{"formula": "CaGe(SO4)3", "sg": "R3c, No. 161", "xc": "r2SCAN", "strongest infrared line [cm-1]": 922, "strongest infrared line's intensity [km/mol]": 2375, "total infrared intensity [km/mol]": 12713, "highest polar longitudinal frequency [cm-1]": 1354}
{"formula": "ZrOTe", "sg": "P4/nmm, No. 129", "xc": "r2SCAN+rVV10 and r2SCAN", "strongest infrared line [cm-1]": 367, "strongest infrared line's intensity [km/mol]": 1396, "total infrared intensity [km/mol]": 2484, "highest polar longitudinal frequency [cm-1]": 605}